1. formation of 2 NH₂* from N₂H₄* on Ru(0001) with acac preadsorbed at an areal density of 2.5 nm⁻², 1.59 nm² cell, acac: acetylacetonate: r2SCAN+rVV10//rev-vdW-DF2 (remark: the same calculation in rev-vdW-DF2 missed its lab check on clean surfaces' barriers; any barrier to entering the layer is left out) apparent activation barrier, referenced to the gas-phase reactant -1.62 eV
2. the reaction MoOCl4* → MoCl4* + O* on Mo(110) precovered with 3.6 C2H5 per nm², 1.12 nm² cell: rev-vdW-DF2 (remark: this method missed its lab check on clean surfaces' barriers; the barrier may be too high, as the path starts above the reactants' lowest state; the layer rearranges into a higher form than its reference, and a lower one may exist) apparent activation barrier, referenced to the gas-phase reactant -5.07 eV, ΔE_TS relative to the clean surface (gas-phase reference for both) 0.85 eV
3. reaction Rh(acac)(cod)* → Rh(CH3C(O)CHC(CH2)O)(cod)* + H* on Rh(111) precovered with 10.2 H per nm², 1.57 nm² cell, acac: acetylacetonate, cod: 1,5-cyclooctadiene: optB88-vdW//rev-vdW-DF2 (remark: the same calculation in rev-vdW-DF2 missed its lab check on clean surfaces' barriers; any barrier to entering the layer is left out) apparent activation barrier, referenced to the gas-phase reactant -1.74 eV
4. dissociation of adsorbed HCN into CN* and H* on Si-terminated t-MoSi2(112) (tetragonal): r2SCAN+rVV10//rev-vdW-DF2 (remark: the same calculation in rev-vdW-DF2 missed its lab check) apparent activation barrier, referenced to the gas-phase reactant -0.48 eV
5. reaction Ir(EtCp)(chd)* → Ir(cyclo[CH2CHCHCHCHCH])(EtCp)* + H* on Ir(111) precovered with 7.4 O per nm², 1.61 nm² cell, chd: 1,3-cyclohexadiene: RPBE//rev-vdW-DF2 (remark: any barrier to entering the layer is left out) apparent activation barrier, referenced to the gas-phase reactant 0.86 eV
6. bond cleavage in Si2H6* giving SiH3SiH2* + H* on Si-terminated C54-TiSi2(111) after preadsorption of 8.8 Br atoms nm⁻², lateral cell area: 1.36 nm²: optB88-vdW//rev-vdW-DF2 (remark: the same calculation in rev-vdW-DF2 missed its lab check on clean surfaces' barriers; the layer has a lower arrangement that the search missed; the surface itself rearranges; the search may have missed a lower arrangement of the layer; may include a further rebuilding of the surface; the layer is metastable) apparent activation barrier, referenced to the gas-phase reactant 1.16 eV
7. the reaction AlH2(CH3)* → AlH(CH3)* + H* on Al/Ir-terminated IrAl(110): r2SCAN+rVV10//rev-vdW-DF2 (remark: the same calculation in rev-vdW-DF2 missed its lab check) apparent activation barrier, referenced to the gas-phase reactant -4.27 eV
8. reaction Cu(P(CH3)3)(acac)* → Cu(P(CH3)3)* + acac* on Al-terminated θ-CuAl2(001), acac: acetylacetonate: optB88-vdW//rev-vdW-DF2 (remark: the same calculation in rev-vdW-DF2 missed its lab check; the barrier may be too low, as DFT didn't follow the whole path) apparent activation barrier, referenced to the gas-phase reactant -3.79 eV
9. the reaction SiH4* → SiH3* + H* on Co/Si-terminated CoSi(100) precovered with 20.5 Co per nm², 1.17 nm² cell: rev-vdW-DF2 (remark: this method missed its lab check on clean surfaces' barriers; the barrier may be too low, as DFT didn't follow the whole path) apparent activation barrier, referenced to the gas-phase reactant -1.69 eV
10. Al(CH3)2Cl* → Al(CH3)Cl* + CH3* on Co(0001): r2SCAN+rVV10//rev-vdW-DF2 (remark: the same calculation in rev-vdW-DF2 missed its lab check; it probably has a faster way to split; only an estimate, as no saddle converged; a reactant or product has no intact minimum) apparent activation barrier, referenced to the gas-phase reactant -0.28 eV
11. reaction Ni(CO)4* → Ni(CO)3* + CO* on Al/Ni-terminated NiAl(110) precovered with 5.3 CH3 per nm², lateral cell area: 0.94 nm²: rev-vdW-DF2 (remark: this method missed its lab check on clean surfaces' barriers; counts from the reactant's rearranged layer; the top may be too high, as its layer is in a higher form than the reactant's; any barrier to entering the layer is left out) apparent activation barrier, referenced to the gas-phase reactant -0.29 eV
12. surface decomposition of SiCl2F2* to SiCl2F* + F* on the Si termination of CoSi2(111): RPBE//rev-vdW-DF2 apparent activation barrier, referenced to the gas-phase reactant 1.53 eV
13. the reaction SiH3I* → SiH2I* + H* on Ru/Si-terminated CsCl-type RuSi(110): optB88-vdW//rev-vdW-DF2 (remark: the same calculation in rev-vdW-DF2 missed its lab check; it probably has a faster way to split) apparent activation barrier, referenced to the gas-phase reactant -1.29 eV